First-principles data

an O vacancy with added F near the interface of amorphous HfO2 on amorphous InGa3Zn2O8 (6.3 Å into the amorphous InGa3Zn2O8 from interface 1) was studied in HSE06 (remark: one site in one model; shallow levels aren't counted; includes a wider rearrangement of the stack), where its thermodynamically stable charge state for all Fermi levels in the gap of amorphous InGa3Zn2O8 equals 1 e.
Within HSE06, interstitial H near the interface of amorphous Al2O3 on amorphous InGa3Zn2O8 (4.0 Å into the amorphous InGa3Zn2O8 from interface 1, bonded to 1 O at charge +1, bonded to 1 Ga + 1 Zn at charge -1) (remark: one site in one model; shallow levels aren't counted) is found to have a thermodynamically stable charge state for all Fermi levels in the gap of amorphous InGa3Zn2O8 of 1 e.